B1 F6 In1 Sr1 (space group P1, triclinic) by r²SCAN and r²SCAN+rVV10 => largest Pockels coefficient 5.37 pm/V, largest n3r 20.7 pm/V, largest n3r over the permittivity along the field 3.00 pm/V
brownmillerite Sr2In2O5 (space group Ima2) by DFT (r2SCAN) => largest Pockels coefficient 2.91 pm/V, largest n3r 21.7 pm/V, largest n3r over the permittivity along the field 1.38 pm/V
La2 Mg1 O2 Se2 (space group P-4m2, tetragonal) by DFT (r2SCAN) => largest Pockels coefficient 0.12 pm/V, largest n3r 1.40 pm/V, largest n3r over the permittivity along the field 0.08 pm/V
C14H20Cl2N2Na2O7S2 (space group C2) by r²SCAN and r²SCAN+rVV10 => largest Pockels coefficient 0.82 pm/V, largest n3r 3.61 pm/V, largest n3r over the permittivity along the field 1.01 pm/V
Mg2 O7 P1 V1 (space group Cm, monoclinic) by DFT (r2SCAN) => largest Pockels coefficient 4.52 pm/V, largest n3r 29.7 pm/V, largest n3r over the permittivity along the field 2.13 pm/V
moissanite-6H (SiC) by DFT (r2SCAN) => largest Pockels coefficient 0.28 pm/V, largest n3r 4.75 pm/V, largest n3r over the permittivity along the field 0.48 pm/V
Ba1 Ga1 La1 O4 (space group P2_12_12_1, orthorhombic) by DFT (r2SCAN) => largest Pockels coefficient 0.97 pm/V, largest n3r 7.85 pm/V, largest n3r over the permittivity along the field 0.37 pm/V
H1 Na1 O4 Si1 Zn1 (space group P2_12_12_1, orthorhombic) by DFT (r2SCAN) => largest Pockels coefficient 0.05 pm/V, largest n3r 0.21 pm/V, largest n3r over the permittivity along the field 0.03 pm/V
Cs2 O6 S2 (space group P6_3mc, hexagonal) by DFT (r2SCAN) => largest Pockels coefficient 1.43 pm/V, largest n3r 5.05 pm/V, largest n3r over the permittivity along the field 0.79 pm/V
As1 Cd1 P1 Si1 (space group Cc, monoclinic) by DFT (r2SCAN) => largest Pockels coefficient 4.09 pm/V, largest n3r 140 pm/V, largest n3r over the permittivity along the field 10.8 pm/V
Ga3 Ge2 Nb1 O14 Sr3 (space group P321, trigonal) by DFT (r2SCAN) => largest Pockels coefficient 0.63 pm/V, largest n3r 3.87 pm/V, largest n3r over the permittivity along the field 0.32 pm/V
As1 Ru1 V1 (space group F-43m, cubic) by DFT (r2SCAN) => largest Pockels coefficient 1.27 pm/V, largest n3r 163 pm/V, largest n3r over the permittivity along the field 3.63 pm/V, refractive index 5.044